1. amorphous SiO2 with a surface OH concentration of 4.1 × 10¹⁴ cm⁻², etch step (*O)SiF3 + HCl(g) → *OH + SiClF3(g) (HCl breaking the last Si-O back bond; once the site has reacted with 2 HF), initial Si site coordination: 3 F at 1.57/1.57/1.57 Å + 1 O at 1.59 Å, A_cell = 1.45 nm²: r²SCAN+rVV10 (remark: not checked against measurements; one patch of a glass that a learned potential made; one site of one small amorphous model; the surface is metastable, as it has a lower form) adsorption energy of the reactant in the initial state, negative when bound -0.61 eV, ΔE_r from isolated reactants to desorbed products 0.69 eV, lowest reaction energy found among the sites, separated reactants to separated products 0.43 eV, reaction energy from the separated reactants to the adsorbed products, before desorption 0.31 eV
2. mono-H-terminated Si(111), one H per top-layer Si, etch step (*Si)3SiH + HCl(g) → (*Si)3SiCl + H2(g) (HCl replacing H), surface unit cell of 1.15 nm²: ωB97M-V//r²SCAN+rVV10 with a CCSD(T) cluster correction (remark: not checked against measurements) adsorption energy of the reactant in the initial state, negative when bound -0.12 eV, ΔE_r from isolated reactants to desorbed products -0.81 eV, reaction energy from the separated reactants to the adsorbed products, before desorption -0.86 eV, desorption energy of the product molecule 0.04 eV